| Crystal | Space group | Method | Formation energy per atom [eV atom⁻¹] |
|---|---|---|---|
| LaCuAgSi2 | I-4m2, tetragonal | r²SCAN | -0.52 |
| Tm2NpN4 | Pbam, orthorhombic | r²SCAN | -1.80 |